{"compound": "W2Mo2S3Se5", "space_group": "Pm", "method": "DFT-LDA", "mh* (harmonic average over directions) [m_0]": 0.854}
{"compound": "hexagonal Sc2CuSiN4", "space_group": "P-6m2, #187", "method": "DFT (PBEsol)", "DOS near EF (about ±0.2 eV) [states/eV per atom]": 0.472}